At the revPBE level, orthorhombic Ca2AgSn (Amm2, orthorhombic) shows a volume of 29 Å³/atom. At the HSE06@PBE level, monoclinic HfPtS2Se2 (Pm, monoclinic) (-3% [010] uniaxial strain) shows a calculated band gap of 0.8 eV. According to PBE, trigonal ordered CdSe0.5Te0.5 (P3m1, trigonal) has a formation energy of -0.5 eV/atom. According to PBE, orthorhombic Li2ScTa (Pmm2, orthorhombic) (uniaxial strain ∥ [100]: +1.5%, transverse dimensions constant) has a mean Fermi velocity of 3.306 10⁵ m/s. According to PET-OMAD-S (machine-learned potential), cubic K2AgGaCl6 (Fm-3m, cubic) has a volume of 25 Å³/atom. According to PBE, LaPd2Ge3 (P6/mmm) has a calculated band gap of 0.0 eV. At the PBEsol level, tetragonal Ga2AlPAs2 (I-4m2, tetragonal) shows a bulk modulus of 75 GPa. According to PET-MAD-S 1.6 (machine-learned potential), tetragonal LiCu3 (I4/mmm, tetragonal) ((110) in-plane biaxial strain of -1.5%) has an energy relative to the unstrained cell of 3.127 meV/atom and a mean in-plane stress, positive in tension of -2.941 GPa. At the PET-OMat-S (machine-learned potential) level, monoclinic ordered VTa0.5Nb0.5O4 (C2/m, monoclinic) shows a volume of 12 Å³/atom. At the PET-OMat-S (machine-learned potential) level, hexagonal PtAg (P-6m2, hexagonal) (+0.75% [0001] uniaxial strain) shows a volume of 16 Å³/atom. According to PBEsol, orthorhombic ordered PbHf0.5Ti0.5O3 (Pmm2, orthorhombic) ((001) in-plane biaxial strain of +0.5%) has a longest distance from O to its first shell of neighbours of 2.211 Å and a strain normal to the (001) plane of -0.622 %. At the EAM (force field) level, trigonal CoPt2Ni (P3m1, trigonal) ((0001) in-plane biaxial strain of -3%) shows a volume of 13 Å³/atom. According to r2SCAN, tetragonal BaPbZr2O6 (P4/mmm, tetragonal) has a bulk modulus of 167 GPa. At the PBEsol level, ScGaN2 (R-3m) (at 12 GPa) shows a volume of 10 Å³/atom. According to LDA, monoclinic ordered Ta0.5Nb0.5VN2 (Pm, monoclinic) (-1.5% [100] uniaxial strain) has a density of states within about 0.4 eV of the Fermi level of 0.180 states/eV per atom. At the r2SCAN+rVV10 level, trigonal GaAl5P3As3 (P3m1, trigonal) (+2% biaxial strain in (0001), no Poisson relaxation) shows a hole mass (harmonic mean over directions) of 0.295 m_e. At the PBEsol level, Cr3Fe3GaBi (Pm) shows a volume of 13 Å³/atom. According to rev-vdW-DF2, trigonal PbSnZnS3 (P3m1, trigonal) has a density of 5.880 g/cm³, a mean distance to the nearest neighbour of 2.661 Å, a lattice constant a of 3.945 Å, a lattice constant c of 10.21 Å and a mean distance from the S site to its 3 nearest neighbours of 2.661 Å. At the PBEsol level, NbP (I41md) (-1.6% biaxial strain in the (100) plane) shows an energy relative to the unstrained cell of 7.990 meV/atom and a mean in-plane stress, positive in tension of -5.151 GPa. At the PW91 level, tetragonal tantalum arsenide (I41md, tetragonal) (remark: doubtful: it includes the strain energy of another functional's geometry) shows a formation energy of -0.5 eV/atom. At the PBE level, Pb3ZnS4 (R-3m) shows a volume of 24 Å³/atom. According to r2SCAN, rhombohedral thallium arsenic selenide (R3m, rhombohedral) (at a pressure of 2 GPa) has a melting point of 733.1 K. Experiment gives Tl3AsSe3 (hexagonal, R3m) at ambient pressure a melting point of 583 K (single crystal). At the vdW-DF-C09 level, cubic BaMoO3 (+2% biaxial strain in (110), no Poisson relaxation) shows an energy relative to the unstrained cell of 14.03 meV/atom and a mean in-plane stress, positive in tension of 8.268 GPa. According to LDA, orthorhombic HfGe2SiO8 (Pmmm, orthorhombic) has a hole mass (harmonic mean over directions) of 1.764 m_e.